{"compound": "CsRbCa2Bi2", "space_group": "P4mm", "method": "PET-OMat-S (machine-learned potential)", "shear modulus (VRH average) [GPa]": 7.86, "E_Hill [GPa]": 20.09, "elastic stiffness coefficient c11 [GPa]": 30.82, "elastic stiffness coefficient c12 [GPa]": 5.44, "elastic stiffness coefficient c13 [GPa]": 10.20, "elastic stiffness coefficient c33 [GPa]": 22.64}
{"compound": "cubic Ba4As", "space_group": "Pm-3m", "method": "PET-OMat-S (machine-learned potential)", "shear modulus (VRH average) [GPa]": 6.22, "E_Hill [GPa]": 16.39, "elastic stiffness coefficient c11 [GPa]": 31.32, "elastic stiffness coefficient c12 [GPa]": 6.73, "elastic stiffness coefficient c44 [GPa]": 3.80, "polycrystalline Poisson's ratio ν (Hill average)": 0.317}
{"compound": "orthorhombic ordered Al0.5Ga0.5O", "space_group": "Imm2", "method": "r²SCAN", "shear modulus (VRH average) [GPa]": 49.47, "E_Hill [GPa]": 129.9, "polycrystalline Poisson's ratio ν (Hill average)": 0.313, "longitudinal wave velocity of the polycrystalline aggregate [km/s]": 6.666, "S-wave velocity of the polycrystalline material [km/s]": 3.480, "Debye characteristic temperature from elastic data [K]": 492.0}
{"compound": "monoclinic Y2Ni2Cu3", "space_group": "C2/m", "method": "SevenNet-l3i5 (machine-learned potential)", "shear modulus (VRH average) [GPa]": 25.18, "E_Hill [GPa]": 68.73, "polycrystalline Poisson's ratio ν (Hill average)": 0.365, "longitudinal wave velocity of the polycrystalline aggregate [km/s]": 4.100, "S-wave velocity of the polycrystalline material [km/s]": 1.891, "Debye characteristic temperature from elastic data [K]": 249.8}
{"compound": "orthorhombic Mo2RhNi", "space_group": "Pmmm", "method": "PET-OMat-S (machine-learned potential)", "shear modulus (VRH average) [GPa]": 108.6, "E_Hill [GPa]": 283.7, "polycrystalline Poisson's ratio ν (Hill average)": 0.307, "longitudinal wave velocity of the polycrystalline aggregate [km/s]": 6.089, "S-wave velocity of the polycrystalline material [km/s]": 3.216, "Debye characteristic temperature from elastic data [K]": 444.3}
{"compound": "triclinic Ga6As4PSb", "space_group": "P1", "method": "MACE-MPA-0 (machine-learned potential)", "shear modulus (VRH average) [GPa]": 22.32, "E_Hill [GPa]": 58.21, "maximum zone-centre phonon frequency ω_max of the modelled cell [cm-1]": 257.1, "mixing enthalpy with respect to Cm Ga6P5Sb and Cm Ga6As5Sb [meV atom⁻¹]": 10.95, "polycrystalline Poisson's ratio ν (Hill average)": 0.304, "Vickers hardness (empirical model) [GPa]": 3.371}
{"compound": "tetragonal Sc4Mn4Pb3Si", "space_group": "I4mm", "method": "MACE-MPA-0 (machine-learned potential)", "shear modulus (VRH average) [GPa]": 25.69, "E_Hill [GPa]": 68.39, "maximum zone-centre phonon frequency ω_max of the modelled cell [cm-1]": 349.6, "mixing enthalpy with respect to P4/nmm ScMnPb and P4/nmm ScMnSi [meV atom⁻¹]": 34.48, "polycrystalline Poisson's ratio ν (Hill average)": 0.331, "longitudinal wave velocity of the polycrystalline aggregate [km/s]": 3.722}
{"compound": "trigonal Rb2MgCrH6", "space_group": "P-3m1", "method": "PBEsol", "shear modulus (VRH average) [GPa]": 11.64, "E_Hill [GPa]": 29.13, "elastic stiffness coefficient c11 [GPa]": 32.89, "elastic stiffness coefficient c12 [GPa]": 11.32, "elastic stiffness coefficient c13 [GPa]": -0.22, "elastic stiffness coefficient c33 [GPa]": 100.8}
{"compound": "orthorhombic ordered Mg0.25Hg0.75Se0.25Te0.75", "space_group": "Pmm2", "method": "GAM", "shear modulus (VRH average) [GPa]": 12.36, "E_Hill [GPa]": 32.46, "maximum zone-centre phonon frequency ω_max of the modelled cell [cm-1]": 218.1, "polycrystalline Poisson's ratio ν (Hill average)": 0.313, "longitudinal wave velocity of the polycrystalline aggregate [km/s]": 2.705, "S-wave velocity of the polycrystalline material [km/s]": 1.412}
{"compound": "monoclinic In5GaSe3S3", "space_group": "Cm", "method": "MACE-MPA-0+D3(BJ) (machine-learned potential)", "shear modulus (VRH average) [GPa]": 17.40, "E_Hill [GPa]": 43.56, "polycrystalline Poisson's ratio ν (Hill average)": 0.252}
{"compound": "Nb3MoRu2", "space_group": "Cmmm", "method": "PET-OMat-S (machine-learned potential)", "shear modulus (VRH average) [GPa]": 83.33, "E_Hill [GPa]": 222.3, "polycrystalline Poisson's ratio ν (Hill average)": 0.334, "longitudinal wave velocity of the polycrystalline aggregate [km/s]": 5.851, "S-wave velocity of the polycrystalline material [km/s]": 2.921, "Debye characteristic temperature from elastic data [K]": 384.4}
{"compound": "Hg6Zn5CdSe4Te8", "space_group": "Fmm2", "method": "Stillinger-Weber (force field)", "shear modulus (VRH average) [GPa]": 17.76, "E_Hill [GPa]": 47.63, "maximum zone-centre phonon frequency ω_max of the modelled cell [cm-1]": 304.9, "mixing enthalpy with respect to Pmm2 Hg3Zn3Se2Te4 and Pmm2 Hg3Cd3Se2Te4 [meV atom⁻¹]": 7.383, "polycrystalline Poisson's ratio ν (Hill average)": 0.341, "longitudinal wave velocity of the polycrystalline aggregate [km/s]": 3.234}
{"compound": "tetragonal Y3Rh2Ag", "space_group": "P4/mmm", "method": "MACE-MPA-0 (machine-learned potential)", "shear modulus (VRH average) [GPa]": 30.79, "E_Hill [GPa]": 81.94, "elastic stiffness coefficient c11 [GPa]": 127.2, "elastic stiffness coefficient c12 [GPa]": 64.10, "elastic stiffness coefficient c13 [GPa]": 58.42, "elastic stiffness coefficient c33 [GPa]": 112.7}
{"compound": "hexagonal ordered NaSe0.5S0.5", "space_group": "P6_3mc", "method": "LDA", "shear modulus (VRH average) [GPa]": 14.26, "E_Hill [GPa]": 37.09, "maximum zone-centre phonon frequency ω_max of the modelled cell [cm-1]": 331.2, "mixing enthalpy with respect to P63/mmc NaSe and P63/mmc NaS [meV atom⁻¹]": 14.99, "polycrystalline Poisson's ratio ν (Hill average)": 0.300, "longitudinal wave velocity of the polycrystalline aggregate [km/s]": 4.112}
{"compound": "trigonal AlGa2B3N6", "space_group": "P31m", "method": "PET-OMat-S (machine-learned potential)", "shear modulus (VRH average) [GPa]": 124.3, "E_Hill [GPa]": 316.4, "maximum zone-centre phonon frequency ω_max of the modelled cell [cm-1]": 1025, "mixing enthalpy with respect to P3m1 AlBN2 and P3m1 GaBN2 [meV atom⁻¹]": -0.834, "polycrystalline Poisson's ratio ν (Hill average)": 0.273, "Vickers hardness (empirical model) [GPa]": 18.77}
{"compound": "orthorhombic CaPb4S5", "space_group": "Immm", "method": "PET-OMat-S (machine-learned potential)", "shear modulus (VRH average) [GPa]": 28.26, "E_Hill [GPa]": 72.11, "polycrystalline Poisson's ratio ν (Hill average)": 0.276, "longitudinal wave velocity of the polycrystalline aggregate [km/s]": 3.758, "S-wave velocity of the polycrystalline material [km/s]": 2.090, "Debye characteristic temperature from elastic data [K]": 232.7}
{"compound": "cubic LaYRuCu", "space_group": "F-43m", "method": "SevenNet-l3i5 (machine-learned potential)", "shear modulus (VRH average) [GPa]": 20.06, "E_Hill [GPa]": 55.47, "elastic stiffness coefficient c11 [GPa]": 113.5, "elastic stiffness coefficient c12 [GPa]": 61.13, "elastic stiffness coefficient c44 [GPa]": 16.77, "polycrystalline Poisson's ratio ν (Hill average)": 0.382}
{"compound": "rhombohedral CaLaAsSe", "space_group": "R3m", "method": "SevenNet-l3i5 (machine-learned potential)", "shear modulus (VRH average) [GPa]": 25.90, "E_Hill [GPa]": 66.32, "elastic stiffness coefficient c11 [GPa]": 86.69, "elastic stiffness coefficient c12 [GPa]": 33.17, "elastic stiffness coefficient c13 [GPa]": 35.72, "elastic stiffness coefficient c33 [GPa]": 71.27}
{"compound": "cubic Mo12CoIr3", "space_group": "Fm-3", "method": "PET-OMat-S (machine-learned potential)", "shear modulus (VRH average) [GPa]": 83.81, "E_Hill [GPa]": 227.2, "maximum zone-centre phonon frequency ω_max of the modelled cell [cm-1]": 271.2, "mixing enthalpy with respect to Pm-3n Mo3Ir and Pm-3n Mo3Co [meV atom⁻¹]": -0.326, "polycrystalline Poisson's ratio ν (Hill average)": 0.355, "longitudinal wave velocity of the polycrystalline aggregate [km/s]": 5.538}
{"compound": "monoclinic Ti2Nb4Ni9", "space_group": "Cm", "method": "PET-OMat-S (machine-learned potential)", "shear modulus (VRH average) [GPa]": 48.31, "E_Hill [GPa]": 132.9, "maximum zone-centre phonon frequency ω_max of the modelled cell [cm-1]": 255.7, "mixing enthalpy with respect to C2/m Ti2Ni3 and C2/m Nb2Ni3 [meV atom⁻¹]": 3.371, "polycrystalline Poisson's ratio ν (Hill average)": 0.375, "longitudinal wave velocity of the polycrystalline aggregate [km/s]": 5.426}
{"compound": "tetragonal SiS2", "space_group": "I-42d", "method": "HSE06", "shear modulus (VRH average) [GPa]": 21.15, "E_Hill [GPa]": 50.74, "elastic stiffness coefficient c11 [GPa]": 56.61, "elastic stiffness coefficient c12 [GPa]": -2.85, "elastic stiffness coefficient c13 [GPa]": 26.27, "elastic stiffness coefficient c33 [GPa]": 52.34}
{"compound": "monoclinic Au2Ag3Zn6", "space_group": "C2/m", "method": "PBEsol", "shear modulus (VRH average) [GPa]": 24.52, "E_Hill [GPa]": 68.29, "polycrystalline Poisson's ratio ν (Hill average)": 0.393, "longitudinal wave velocity of the polycrystalline aggregate [km/s]": 3.651, "S-wave velocity of the polycrystalline material [km/s]": 1.535, "Debye characteristic temperature from elastic data [K]": 204.7}
{"compound": "monoclinic Ba3LaO4", "space_group": "C2/m", "method": "SevenNet-0 (machine-learned potential)", "shear modulus (VRH average) [GPa]": 27.68, "E_Hill [GPa]": 72.85, "polycrystalline Poisson's ratio ν (Hill average)": 0.316, "longitudinal wave velocity of the polycrystalline aggregate [km/s]": 4.107, "S-wave velocity of the polycrystalline material [km/s]": 2.130, "Debye characteristic temperature from elastic data [K]": 257.6}
{"compound": "rhombohedral ordered InTe0.5S0.5", "space_group": "R3m", "method": "PET-MAD-S 1.6+D3(BJ) (machine-learned potential)", "shear modulus (VRH average) [GPa]": 14.32, "E_Hill [GPa]": 36.77, "elastic stiffness coefficient c11 [GPa]": 62.10, "elastic stiffness coefficient c12 [GPa]": 22.38, "elastic stiffness coefficient c13 [GPa]": 14.31, "elastic stiffness coefficient c33 [GPa]": 38.52}
{"compound": "orthorhombic V2Ru2Ga", "space_group": "Cmcm", "method": "PET-MAD-S 1.6 (machine-learned potential)", "shear modulus (VRH average) [GPa]": 101.6, "E_Hill [GPa]": 260.3, "polycrystalline Poisson's ratio ν (Hill average)": 0.281, "longitudinal wave velocity of the polycrystalline aggregate [km/s]": 6.010, "S-wave velocity of the polycrystalline material [km/s]": 3.317, "Debye characteristic temperature from elastic data [K]": 462.8}
{"compound": "orthorhombic Mn4Co3Ni", "space_group": "Fmm2", "method": "MEAM (force field)", "shear modulus (VRH average) [GPa]": 56.75, "E_Hill [GPa]": 153.2, "maximum zone-centre phonon frequency ω_max of the modelled cell [cm-1]": 259.3, "mixing enthalpy with respect to Pmma MnCo and Pmma MnNi [meV atom⁻¹]": 0.742, "polycrystalline Poisson's ratio ν (Hill average)": 0.349, "longitudinal wave velocity of the polycrystalline aggregate [km/s]": 5.465}
{"compound": "rhombohedral ordered BaIn1.5Ga0.5O4", "space_group": "R-3m", "method": "r²SCAN", "shear modulus (VRH average) [GPa]": 25.63, "E_Hill [GPa]": 71.94, "polycrystalline Poisson's ratio ν (Hill average)": 0.404, "longitudinal wave velocity of the polycrystalline aggregate [km/s]": 5.012, "S-wave velocity of the polycrystalline material [km/s]": 2.016, "Debye characteristic temperature from elastic data [K]": 273.4}
{"compound": "SrCu3", "space_group": "P63/mmc", "method": "PET-MAD-S 1.6 (machine-learned potential)", "shear modulus (VRH average) [GPa]": 28.11, "E_Hill [GPa]": 72.89, "elastic stiffness coefficient c11 [GPa]": 135.9, "elastic stiffness coefficient c12 [GPa]": 56.44, "elastic stiffness coefficient c13 [GPa]": 18.09, "elastic stiffness coefficient c33 [GPa]": 98.01}
{"compound": "Sc4NiPt3Pd4Zn2Cd2", "space_group": "Fmm2", "method": "MACE-MPA-0 (machine-learned potential)", "shear modulus (VRH average) [GPa]": 46.27, "E_Hill [GPa]": 123.8, "maximum zone-centre phonon frequency ω_max of the modelled cell [cm-1]": 232.4, "mixing enthalpy with respect to P-4m2 Sc2Pt2Pd2ZnCd and P-4m2 Sc2Ni2Pd2ZnCd [meV atom⁻¹]": 2.345, "polycrystalline Poisson's ratio ν (Hill average)": 0.338, "longitudinal wave velocity of the polycrystalline aggregate [km/s]": 4.338}
{"compound": "monoclinic Mn2Pd3Ag4Au2", "space_group": "C2/m", "method": "PET-OMat-S (machine-learned potential)", "shear modulus (VRH average) [GPa]": 39.77, "E_Hill [GPa]": 107.0, "maximum zone-centre phonon frequency ω_max of the modelled cell [cm-1]": 178.3, "mixing enthalpy with respect to C2/m Mn2Pd3Au6 and C2/m Mn2Pd3Ag6 [meV atom⁻¹]": -19.77, "polycrystalline Poisson's ratio ν (Hill average)": 0.345, "longitudinal wave velocity of the polycrystalline aggregate [km/s]": 3.828}
{"compound": "Sc2Ag2Ti2Se5S3", "space_group": "Cm", "method": "PET-OMAD-S (machine-learned potential)", "shear modulus (VRH average) [GPa]": 18.89, "E_Hill [GPa]": 51.94, "maximum zone-centre phonon frequency ω_max of the modelled cell [cm-1]": 346.0, "mixing enthalpy with respect to Imma ScAgTiS4 and Imma ScAgTiSe4 [meV atom⁻¹]": 8.407, "polycrystalline Poisson's ratio ν (Hill average)": 0.375, "longitudinal wave velocity of the polycrystalline aggregate [km/s]": 4.391}
{"compound": "tetragonal IrNiSi", "space_group": "P4/nmm", "method": "PET-OMat-S (machine-learned potential)", "shear modulus (VRH average) [GPa]": 74.01, "E_Hill [GPa]": 199.6, "elastic stiffness coefficient c11 [GPa]": 255.2, "elastic stiffness coefficient c12 [GPa]": 188.0, "elastic stiffness coefficient c13 [GPa]": 186.9, "elastic stiffness coefficient c33 [GPa]": 372.2}